First-principles data

At the hybrid DFT (HSE06) level, the (10$\bar{1}$0) surface of MgCN$_{2}$ (magnesium carbodiimide) in R$\bar{3}$m, no. 166 (film thickness 5.6 Å) (remark: doubtful: the cells may differ in a second way, such as a distortion that only some of them made, so their differences needn't come from the stated change) shows a calculated energy band gap of 2.39 eV.

According to r²SCAN+rVV10, Ir$_{\mathrm{Co}}$ in CoNi$_{3}$Ge$_{2}$Si$_{2}$ in Amm2, no. 38 (sublattice concentration 1/4) has a substitution energy of -0.30 eV.

According to hybrid DFT (HSE06), SnWSe$_{4}$ (tin tungsten selenide) in P2/m, no. 10 has a calculated energy band gap of 0.00 eV.

According to WC, Y$_{2}$AlIr$_{3}$ intermetallic in R$\bar{3}$m, no. 166 has a DOS within ~0.4 eV of E$_{F}$ of 0.590 states/eV per atom.

According to hybrid DFT (HSE06), the (110) surface of TaSe$_{4}$ (tantalum selenide) in P4/mcc, no. 124 (film thickness 8.3 Å) has a workfunction of 4.06 eV.

At the DFT (PBEsol) level, the (0001) surface of Au$_{3}$Sb$_{2}$ (gold antimonide) in P$\bar{3}$m1, no. 164 (film thickness 8.2 Å) shows a DOS within ~0.2 eV of E$_{F}$ of 0.440 states/eV per atom.

At the DFT (r2SCAN) level, the (001) surface of HfCrP (hafnium chromium phosphide) in Pnma, no. 62 (film thickness 11.2 Å) (remark: doubtful) shows a magnetic moment of 0.18 μ_B/atom.

At the GAM level, a (110) thin film of Sc$_{2}$ZnGa intermetallic (slab thickness of about 9 Å) shows a DOS within ~0.2 eV of E$_{F}$ of 0.928 states/eV per atom.

At the DFT (r2SCAN) level, Pd$_{6}$Au$_{2}$Ag intermetallic in C2/m, no. 12 shows a cell volume per atom of 15.7 Å^3/atom.

At the HSE12 level, neutral Pt$_{\mathrm{Ag}}$ in Pt$_{2}$AgS$_{3}$ (platinum silver sulfide) in P$\bar{3}$m1, no. 164 (36-atom host supercell) (remark: doubtful) shows a calculated largest E$_{g}$ near the Fermi energy of 0.518 eV and a calculated HOMO-LUMO energy gap ΔE$_{HL}$ of 0.518 eV.

At the GW (G₀W₀@r²SCAN) level, a two-dimensional structure of PtS$_{2}$ (platinum(IV) sulfide) in R$\bar{3}$m, no. 166 (2-layer slab) shows a calculated E$_{g}$^dir of 2.677 eV.

At the DFT (r2SCAN) level, the (110) surface of YScZnIn intermetallic in F$\bar{4}$3m, no. 216 (film thickness 10.0 Å) shows a workfunction of 3.85 eV.

According to hybrid DFT (HSE06), Cs$_{3}$RbGd$_{4}$Se$_{8}$ (cesium rubidium gadolinium selenide) in R$\bar{3}$m, no. 166 has a magnetic moment of 1.75 μ_B/atom.

According to r²SCAN+rVV10, neutral S$_{\mathrm{i}}$ in Pt$_{3}$S$_{2}$Se$_{2}$Te$_{2}$ in Cm, no. 8 (36-atom host supercell) has a DOS within ~0.4 eV of E$_{F}$ of 0.232 states/eV per atom.

At the HISS level, the (110) surface of Fe$_{2}$Ir intermetallic in C2/m, no. 12 (film thickness 7.9 Å) (remark: doubtful: the run may have ended in a false, metastable or unconverged electronic or spin state) shows a magnetic moment of 2.56 μ_B/atom.

At the r²SCAN+D3(BJ) level, Ta$_{2}$W$_{2}$Se$_{7}$Te in Pm, no. 6 shows a DOS within ~0.4 eV of E$_{F}$ of 0.419 states/eV per atom.

According to N12, the (100) surface of Cd$_{2}$Zn$_{3}$S$_{4}$Se in I$\bar{4}$m2, no. 119 (film thickness 7.9 Å) has a calculated E$_{g}$^dir of 2.084 eV.

At the DFT (r2SCAN) level, a neutral H interstitial in Sc6PtCu5 in Cmmm (36-atom cell) shows a DOS within ~0.4 eV of E$_{F}$ of 0.638 states/eV per atom.

At the DFT (r2SCAN) level, KCaBrI$_{2}$ in P2$_{1}$/m, no. 11 shows an a-axis length of 8.966 Å, a unit cell dimension b of 4.642 Å, a c-axis lattice parameter of 10.26 Å, a density ρ of 3.273 g cm⁻³, an average distance from each atom to its closest neighbor of 3.026 Å and a β (conventional cell) of 101.2 °.

According to DFT (PBEsol), Al$_{\mathrm{Ni}}$ (site 5 of 5) in Co$_{3}$Ni$_{5}$Cu$_{2}$ intermetallic in P3m1, no. 156 (6.67% Al doping) has a DOS within ~0.4 eV of E$_{F}$ of 1.065 states/eV per atom, a spin polarisation in the vicinity of the Fermi level of -60.76 %, a net μ$_{spin}$ per cell of 22.4 μ_B and a largest on-site spin moment of 1.717 μ_B.

At the hybrid DFT (HSE06) level, Ba$_{\mathrm{Sr}}$ in SrCu$_{2}$B$_{2}$O$_{6}$ in I4/mcm, no. 140 (sublattice concentration 1/4) (remark: not the ground state; doubtful: it includes the strain energy of another functional's geometry) shows a substitution energy of 0.09 eV.

According to MS-PBEl, the (101) surface of CoGe2 in I4/mcm (9.4 Å film) has a workfunction of 4.53 eV.

At the mBEEF level, Sc$_{2}$Au$_{3}$In intermetallic in P$\bar{3}$m1, no. 164 (remark: doubtful: it includes the strain energy of another functional's geometry) shows a ΔE$_{f}$ of -0.86 eV atom⁻¹.

According to DFT (PBEsol), a (10$\bar{1}$0) thin film of Sr$_{2}$Ag$_{6}$Sn intermetallic (thickness t ≈ 10 Å (ordered-cell indices)) has an a-axis length of 5.954 Å, a unit cell dimension b of 6.506 Å, an average distance from each atom to its closest neighbor of 2.863 Å and a thickness d from the bottommost to the topmost atom of 8.717 Å.